DFT results

Ir3TiZr2 [No. 71] was studied in r²SCAN, where its DOS at EF with SOC equals 0.33 per eV per atom and its cohesion energy calculated with SO coupling equals 6.82 eV/atom.
HPPdPu [No. 187] was studied in r²SCAN, where its DOS at EF with SOC equals 0.74 per eV per atom.